Computed values

## reaction GaF$_{3}$(CO)(g) + e⁻ → GaF$_{2}$(CO)⁺(g) + F⁻(g) + e⁻
PBE0-D3(BJ)//ωB97X-D3(BJ) results
remark: not checked against measurements
thermochemical threshold energy at 0 K: 10.17 eV

## PdSi (Pnma, #62), 0.2 at% Si above stoichiometry
RPBE + dilute-defect thermodynamics results
remark: the same calculation in r2SCAN missed its lab check on diffusion in compounds; a lower path may exist
effective activation energy at 300 °C of diffusion by the Pd vacancy, formation plus migration (along a): 2.15 eV
effective activation energy at 300 °C of diffusion by the Pd antisite-vacancy pair, formation plus migration (along a): 5.42 eV
effective activation energy at 300 °C of diffusion by the Si antisite-vacancy pair, formation plus migration (along a): 1.87 eV
effective activation energy at 300 °C of diffusion by the divacancy, formation plus migration (along a): 2.20 eV
effective activation energy at 300 °C of diffusion by the Si interstitial, formation plus migration (along a): 2.49 eV

## W on the Ga site near the a-SiO$_{2}$/a-InGaZnO$_{4}$ heterointerface (interface model 2), d$_{int}$ = 2.5 Å (in a-InGaZnO$_{4}$, from interface #1)
HISS results
remark: one site in one model; the glass itself may hold the carrier; includes a wider rearrangement of the stack; the same calculation in HSE06 missed its lab check
transition level above valence band of amorphous InGaZnO4 (+3/+2): 3.25 eV

## amorphous InGaZnO4 (cooled at 3 K/ps), O atom (bonded to 2 Ga and 1 Zn; 3.10 Å from the defect) at interstitial H (charge +1; as a hydroxyl; nearest metals Ga at 2.3 Å, Zn at 2.4 Å, Zn at 2.5 Å, Ga at 2.6 Å and Zn at 3.2 Å)
r²SCAN results
remark: such values missed their lab check; a learned potential made the glass
quadrupole coupling C_Q of ¹⁷O: 4.65 MHz
field-gradient asymmetry η: 0.16

## gas-phase dissociative ionization e⁻ + TaCl4(OEt) → TaCl4 + OEt⁺ (rearranged) + 2 e⁻
ωB97M-V//ωB97X-D3(BJ) results
remark: not checked against measurements
thermochemical threshold energy at 0 K: 10.25 eV

## bare TiN(100) versus amorphous SiO$_{2}$ with 4.1 OH per nm², initial uptake of (1-ethyl-1,4-cyclohexadiene)(ethylbenzene)ruthenium after the inhibitor aniline (100 Pa; a full layer wherever it stays), p$_{precursor}$ = 10 Pa
transition-state theory on optB88-vdW//r2SCAN+rVV10 (no better than guessing on published processes) results
remark: r2SCAN+rVV10 missed its lab check on sticking probabilities; first steps on ideal surfaces, not a film's selectivity; one patch of a glass that a learned potential made; the limits are for a further step that takes 1 s or no time; the reference surface relaxed to a lower form; the slab has a lower form; this approach missed its lab check on selectivity; uptake on SiO2 is rough; uptake on TiN(100) is rough
lower limit of log10 of the uptake rate on TiN(100) over that on SiO2 (250 °C): -56.8
lower limit of log10 of the uptake rate on TiN(100) over that on SiO2 (350 °C): -48.5
upper limit of log10 of the uptake rate on TiN(100) over that on SiO2 (250 °C): -52.2
upper limit of log10 of the uptake rate on TiN(100) over that on SiO2 (350 °C): -42.6

## oxygen interstitial defect in amorphous In-Ga-Zn oxide of metal composition In:Ga:Zn = 2:3:1, peroxide dumbbell when relaxed at charge 0, O–Ga bonds of 1.93/1.96 Å at one end and 2.00/2.07 Å at the other, ε$_{F}$ at CBM, vs. ½O$_{2}$
DD-PBE0 results
remark: a learned potential made the glass; not checked against measurements, and a related check on crystals missed; a single hole may be bound too weakly; one site in one model; includes a lasting rearrangement of the glass
formation energy (charge -1): 0.29 eV

## amorphous In-Zn oxide (In:Zn = 1:2), Zn atom (bonded to 4 O; 3.52 Å from the defect) at an O vacancy holding one H (charge +1; as H on metal; the missing O was bonded to 2 In and 2 Zn; nearest metals Zn at 2.0 Å, Zn at 2.1 Å, In at 2.1 Å, In at 2.4 Å and Zn at 3.4 Å)
r²SCAN results
remark: not checked against measurements; a learned potential made the glass; without the cell's charged background, about 0.2 eV higher per unit of positive charge; with the core hole its sign may differ
initial-state Zn 1s binding-energy shift (relative to its element's mean in the defect-free film): -0.05 eV
initial-state Zn 1s binding-energy shift (relative to the same atom without the defect): 0.08 eV

## rutile TiO$_{2}$–ZrO$_{2}$ with (001) superlattice ordering, 3 and 3 cation planes in turn, stress-free, space group Amm2, the ideal rutile cell's axes a ≤ b, single domain at 0 K and fixed strain
r2SCAN+rVV10 with PBEsol's Born charges and ε∞ results
remark: this method missed its lab check; the cell is polar, so this may be a frozen ferroelectric's response; undoped rutile TiO2 comes out much too soft
mean static permittivity: 226
static permittivity normal to the layers: 78.5
static permittivity along a: 299
static permittivity along b: 299
static permittivity along c: 78.5

## isolated neutral Ge–Ru atom pair, state: lowest found, energy reference: free atoms
scalar-relativistic CCSD(T) results
remark: not checked against measurements
interaction energy (0.9 Å apart): 241.3 eV
interaction energy (1 Å apart): 152.7 eV
interaction energy (1.1 Å apart): 96.34 eV
interaction energy (1.2 Å apart): 59.76 eV
interaction energy (1.3 Å apart): 36.26 eV
interaction energy (1.4 Å apart): 21.30 eV

## surface reaction Ti(CH$_{3}$)Cl$_{3}$* + SiCl$_{3}$* ⟶ Ti(CH$_{3}$)Cl$_{2}$* + SiCl$_{4}$* on the Si-terminated C54-TiSi$_{2}$(111) slab
RPBE//rev-vdW-DF2 results
remark: only an estimate, as no saddle converged
activation barrier from the separately adsorbed reactants: 1.75 eV

## amorphous indium gallium zinc oxide with an atomic ratio of In:Ga:Zn = 1:3:6, In atom (neighbours O at 2.07, 2.16, 2.29 and 2.63 Å; nearest metal Zn at 3.20 Å; 2.04 Å from the defect) with the most spin in its sphere at an O vacancy (charge +1; the missing O was bonded to 1 In and 2 Zn; nearest metals In at 2.0 Å, Zn at 2.5 Å, Zn at 2.9 Å, Zn at 2.9 Å and Zn at 3.0 Å)
HSE06 on r2SCAN geometries results
remark: a learned potential made the glass; it may ionize in a larger cell; this form is never the stable one in HSE06
net s spin on the atom (in its PAW sphere): 0.217 electrons
net p spin on the atom (in its PAW sphere): 0.077 electrons
net d spin on the atom (in its PAW sphere): 0.000 electrons